Computed values

| Compound | Symmetry | Functional | Magnetic moment [μB per atom] |
|---|---|---|---|
| La₂MnN₃ | Immm | r2SCAN | 0.00 |
| K₂BaPuO₆ | P2₁/c | r2SCAN | 0.00 |
| Ca3UZr2N6 | C2/m | r2SCAN | 0.08 |
| Zr5Mn | C2/m | r2SCAN | 0.27 |
| LaZn₃Ti₄O₁₂ | Im-3 | r²SCAN+U | 0.05 |
| Y₂MnNiGe₄ | Amm2 | r2SCAN | 0.00 |
| Fr₂KNiF₆ | I4/mmm | r²SCAN+U | 0.10 |
| Mn3GaN | Pm-3m | r2SCAN | 0.70 |